Computed values

NbSeSBr2 in P-1 by r²SCAN+rVV10 → hole eff. mass (3° from c) 1.2 m_0, hole effective mass at 23 degrees from the crystallographic a direction 4.5 m_0, hole effective mass at 8° from the normal to the ac plane 7.5 m_0
AgAuSn in R-3m by r²SCAN → NN Ag–Au separation 2.71 angstrom, NN Au–Sn separation 2.89 angstrom
Na2MgMn2O6 in C2/m by r²SCAN with spin–orbit coupling → magnetocrystalline anisotropy K 0.11 MJ/m³, anisotropy energy E_ani 0.041 meV per magnetic atom, μ₀M_spin 0.59 T
monoclinic Sc₄SbTeSe₂ in P2/m by r²SCAN → real part of the dielectric function at 633 nm 1.6, imaginary part of the dielectric constant at a wavelength of 633 nm 7.5
rhombohedral Pm₆UO₁₂ in R3̄ by r²SCAN → enthalpy of formation -3.71 eV atom⁻¹
hexagonal La₃IrIn₃Ge₂ in P6̄2m by r²SCAN → enthalpy of formation -0.84 eV atom⁻¹
hexagonal NaC₃O₃N₃H₃Cl in P6₃/mmc by r²SCAN shifted to the HSE06 gap → RI at 589 nm (polarization ⊥ c) 1.76, c-axis refractive index at 589 nm 1.46
trigonal La₆NiGe₂S₁₄ in P3 by r²SCAN → density-of-states mass of conduction electrons 4.8 m_0, CB effective density of states at 300 K 2.7e+20 cm^-3, E(next same-spin CB) − E(lowest CB) 0.00 eV, energy separation to the opposite-spin conduction band minimum 0.53 eV, m_h* 3.7 m_0, density-of-states mass m_d* for holes 3.7 m_0
CrMnIr6 in P-6m2 by r²SCAN → NN Cr–Ir separation 2.66 angstrom, NN Mn–Ir separation 2.66 angstrom
SrNiCo2F8 in P2/m by r²SCAN+U → net magnetic moment μ 0.00 μ_B/atom
rhombohedral La₃Pt₈Bi in R3m by r²SCAN → EFG V_zz (Bi) 23.1 ×10²¹ V/m², Bi quadrupolar asymmetry parameter η_Q 0.00, abs(C_Q) for Bi 236 MHz, highest Bi NQR frequency 39.3 MHz
Ca2YTcO6 in P21/c by r²SCAN → enthalpy of formation -2.87 eV atom⁻¹
monoclinic Bi₂AsS₂ in C2/m by r²SCAN+rVV10 → CBM effective mass 0.23 m_0
monoclinic Cs₃Sm₂DySe₆ in C2/m by r²SCAN+rVV10 → volume 32.7 Å³ per atom
K2As in R-3m by r²SCAN with spin–orbit coupling → valence-band spin splitting 0.00 meV, valence-band spin-splitting strength α_v 0.00 eV Å, conduction-band spin splitting 0.00 meV, spin-splitting parameter α of the conduction band 0.00 eV Å
monoclinic Ce₄N₂Te₂Se in C2/m by r²SCAN+rVV10 → μ_N -0.05 μB
Ca2FeSbO6 in I4/m by r²SCAN+U → 2p orbital population per O atom (occupied states) 5.2, occupied O 2p band center relative to the valence band maximum -2.39 eV
cubic MgCoCr₄O₈ in F4̄3m by HSE → computed minimum direct energy gap 4.47 eV
Y4MgGa12 in Im-3m by r²SCAN → 4d orbital population per Y atom (occupied states) 2.2, barycentre of the filled part of the Y 4d band referenced to the Fermi energy -2.59 eV, 4s orbital population per Ga atom (occupied states) 1.1, barycentre of the filled part of the Ga 4s band referenced to the Fermi energy -6.26 eV, 4p orbital population per Ga atom (occupied states) 2.1, barycentre of the filled part of the Ga 4p band referenced to the Fermi energy -3.38 eV
monoclinic Mg₂GaAl in P2₁/m by r²SCAN → electronic DOS at the Fermi energy 0.28 per eV per atom
Mg2InGe in P21/m by r²SCAN → partial DOS of In 5s states at E_F per eV and In atom 0.095, partial DOS of In 5p states at E_F per eV and In atom 0.37, partial DOS of Ge 4s states at E_F per eV and Ge atom 0.039, partial DOS of Ge 4p states at E_F per eV and Ge atom 0.27
orthorhombic Mg₂ZrZn in Pmma by r²SCAN → partial DOS of Zr 4d states at E_F per eV and Zr atom 0.93, partial DOS of Zn 3d states at E_F per eV and Zn atom 0.012
NbF5 in Pnma by r²SCAN+rVV10 shifted to the HSE06 gap → a-axis refractive index at 589 nm 1.55, b-axis refractive index at 589 nm 1.60, c-axis refractive index at 589 nm 1.53
Pd3Bi2Se2 in I213 by r²SCAN → electronic DOS at the Fermi energy 0.25 per eV per atom